RPBE on rescaled r²SCAN geometries run on NiSi2 (space group Fm-3m), free-standing 0.62 nm thick (111) film, 6 atomic layers, both faces Si-terminated and cut 0.78 Å above the next Ni layer, with 8 O atoms/nm² adsorbed in an ordered layer on the top face, 300 K, current along [1-21] (remark: not checked against measurements; for the clean film: a slightly lower magnetic state may exist) finished: G_bal/G_bal,clean along the same crystal direction = 0.590
scalar-relativistic Hartree-Fock run on pair of neutral Ca and Pt atoms in vacuum, lowest-energy state found, zero impact parameter, as a function of c.m. collision energy (remark: not checked against measurements) finished: distance of closest approach r_0 at E = 300 eV = 0.856 Å, distance of closest approach r_0 at E = 1000 eV = 0.629 Å, distance of closest approach r_0 at E = 3000 eV = 0.445 Å